Simulation summary

| Crystal | Case | Method | Remark | Bader charge on the attacked Ti atom [e] | Atoms-in-molecules (AIM) net charge of the leaving oxygen [e] |
|---|---|---|---|---|---|
| TiSi2O6 in the amorphous state | reaction Ti-O + NH3 → Ti-NH2 + H-O of one molecule with one Ti-O bond, host alone without the guest molecule, one representative 1.79 Å bond in a 120° Ti–O–Ti linkage, with 5 O ligands on the Ti to be attacked and 2 Ti on the leaving O | r²SCAN+rVV10 | a learned potential made the glass | 2.28 | -1.07 |